formula  symmetry  system  functional  remark  result
product complex of the gas-phase silylation NiCp(NO) + SiH4 → Ni(SiH3)(NO) + CpH  -  singlet  ωB97X-D3(BJ)  spin-contaminated  Ni-C internuclear distance for the bond broken in going from reactants to products 2.08 Å; Mayer bond order for the nickel–carbon bond that undergoes cleavage in the reaction 1.49; H-Si internuclear distance for the bond broken in going from reactants to products 2.66 Å; Mayer bond order for the hydrogen–silicon bond that undergoes cleavage in the reaction 0.00; distance between the Ni and Si atoms that become bonded in the reaction 2.29 Å; MBO(Ni–Si) for the bond formed during the reaction 0.64
beta-Si₃N₄  #176  substitutional Tc impurity at the Si site, net spin 2 μB at charge -5 and 1 μB at charge -6  HISS  an unsure charge correction  ΔQ (-5/-6) 1.32 amu^½ Å; largest single-atom relaxation between charge states -5 and -6 0.09 Å